Calculated properties

RbCsBr2F2 (I4mm, No. 107), 2 GPa by PBEsol (remark: without LO-TO splitting) => highest zone-center phonon 306 cm⁻¹